First-principles data

Calculations on Ir(cyclo[C(CHCH3)CHCHCHCH]) adsorbed on Ir(211) with rev-vdW-DF2 yield a shortest bond from adsorbate Ir to surface Ir of 2.56 Å, a shortest bond from adsorbate C to surface Ir of 2.14 Å, a Ir-C bond length within the adsorbate of 2.07 Å and a longest C-C bond length within the adsorbate of 1.53 Å.